Computed values

- F-terminated amorphous HfO$_{2}$ (6.7 F nm⁻²), reaction [C4H9S]* + MoO2Cl2 → Cl* + [C4H9S]MoO2Cl at a full inhibitor layer of butanethiol (bound by BuSH + F* → C4H9S* + HF; 4.2 per nm²), 1.19 nm² cell: HSE06-D3(BJ)//r²SCAN+rVV10 (remark: not checked against measurements; one patch of a glass that a learned potential made; the slab has a lower form) reaction energy with the products still adsorbed, referenced to the separated reactants -1.03 eV, ΔE, separated reactants → separated products 0.48 eV
- dried amorphous SiO2, with strained, exposed Si and 1.4 free OH per nm², reaction O-H* + Mo(PhEt)2 → O-Mo(PhEt)(PhEt·H)* (Mo(PhEt)2 = bis(ethylbenzene)molybdenum), 1.45 nm² cell: optB88-vdW//r²SCAN+rVV10 (remark: not checked against measurements; one patch of a glass that a learned potential made; the slab has a lower form) reaction energy with the products still adsorbed, referenced to the separated reactants -0.87 eV
- TiN(111), with a full layer of O in the places of the next N, and H on one O in three, carrying the product of Ru(chd)(CO)3 → Ru(chd)(CO)2* + CO, reaction Ru(chd)(CO)2* + H2 → RuH(chd)(CO)2* + H* (with that H on an atom that held the fragment), 0.93 nm² cell: rev-vdW-DF2//r²SCAN+rVV10 (remark: not checked against measurements; other bonds change too) reaction energy with the products still adsorbed, referenced to the separated reactants 0.30 eV